Computed values

strontium lutetium oxide (SrLu2O4) (Pnma, no. 62) was studied in HSE06, where its computed least direct gap equals 5.30 eV and its computed band gap with spin-orbit coupling equals 5.28 eV.